Calculated properties

Q: What does r²SCAN give for Zn₇Mg₄Sc [P3m1, trigonal] (remark: metallic, and in good metals electrons carry most of the heat)?
A: The ratio of bulk modulus to shear modulus is 2.03, the longitudinal sound velocity is 4.87 km/s, the transverse sound velocity is 2.65 km/s, the mean sound speed is 2.96 km/s, the Debye temp. is 344 K and the minimum lattice thermal conductivity κ_min is 0.86 W/m·K.

Q: What does r²SCAN+rVV10 shifted to the HSE06 gap give for C₁₅H₁₀N₂O₂S [Cc, monoclinic]?
A: The zero-frequency electronic refractive index is 1.82, the electronic dielectric constant is 3.30, the 589 nm refractive index is 1.87, the long-wavelength birefringence is 0.263, the optical birefringence at 589 nm is 0.304 and the Abbe number is 19.

Q: What does r²SCAN give for Ga₃ZnBa₂ [Cm, monoclinic]?
A: The ħω_p is 3.19 eV, the rms Fermi velocity ⟨v_F²⟩^(1/2) is 4.46 ×10⁵ m/s, the ρλ is 23.0 ×10⁻¹⁶ Ω m², the min. plasma freq. is 2.96 eV, the largest intraband plasma frequency is 3.33 eV and the product of resistivity and electron mean free path along the most favourable axis is 20.7 ×10⁻¹⁶ Ω m².

Q: What does r²SCAN give for Cu₃Pt₂La [Cmmm, orthorhombic]?
A: The formation energy per atom is -0.63 eV per atom.